{"formula": "NH3(ads) on freestanding ML-WSe2", "case": "molecular adsorption, coverage 0.66 nm⁻²", "xc": "RPBE-D3//r2SCAN+rVV10", "remark": "not checked against measurements", "binding energy to the surface (negative if bound) [eV]": -0.15}
{"formula": "clean p(2×2) Ge(100) with tilted (buckled) surface dimers and adsorbed AsH3", "case": "molecular adsorption, coverage 0.78 nm⁻²", "xc": "rev-vdW-DF2//r2SCAN+rVV10", "remark": "the same calculation in r2SCAN+rVV10 missed its lab check; at best metastable, as a reacted form is lower in r2SCAN+rVV10", "binding energy to the surface (negative if bound) [eV]": -0.62}
{"formula": "pyrrole adsorbed on amorphous HfO2 with 6.7 OH per nm²", "case": "molecular adsorption, coverage 0.84 nm⁻²", "xc": "rev-vdW-DF2//r2SCAN+rVV10", "remark": "not checked against measurements; one small patch, and a learned potential made the glass", "binding energy to the surface (negative if bound) [eV]": -0.70}
{"formula": "atomic F adsorbed on GaAs(100)-(2×2), ending in As dimers with one H each", "case": "coverage of 0.78 × 10¹⁴ cm⁻²", "xc": "RPBE-D3//r2SCAN+rVV10", "remark": "not checked against measurements; a self-trapped state could be lower; the gap nearly closes, so it's sensitive to the cell and method", "binding energy to the surface (negative if bound) [eV]": -3.17, "adsorption energy referenced to half a gas-phase F2 molecule [eV]": -2.19}
{"formula": "GaCl3 on wurtzite ZnO(0001) hydroxylated with 5.6 bridging OH per square nanometre", "case": "molecular adsorption, coverage 0.92 nm⁻²", "xc": "RPBE-D3//r2SCAN+rVV10", "remark": "not checked against measurements; partly dissociated, with a bond stretched by over 18%; the slab has an unscreened polarization field; counts from the monomer, though the vapour can be largely dimers; at best metastable, as a reacted form is lower in r2SCAN+rVV10; a bond of the surface opens", "binding energy to the surface (negative if bound) [eV]": -2.73}
{"formula": "MoF6 adsorbed on Mo(110) already carrying 5.3 CH3 adsorbates per square nanometre", "case": "A = 1.12 nm²", "xc": "optB88-vdW//rev-vdW-DF2", "remark": "the same calculation in rev-vdW-DF2 missed its lab check on clean surfaces", "ΔE_ads (negative for stable adsorption) [eV]": -2.94}
{"formula": "CHCCHCO adsorbed on Ru(10-11)", "xc": "RPBE//rev-vdW-DF2", "remark": "the same calculation in rev-vdW-DF2 missed its lab check", "ΔE_ads (negative for stable adsorption) [eV]": -3.59, "formation energy E_f with respect to gaseous CH4, H2O and H2 [eV]": 5.22}
{"formula": "NH3 adsorbed on H-terminated diamond(111) (one H per surface C)", "case": "molecular adsorption, coverage 1.14 nm⁻²", "xc": "RPA+rSE@PBEsol//r2SCAN+rVV10", "remark": "not checked against measurements", "binding energy to the surface (negative if bound) [eV]": -0.11}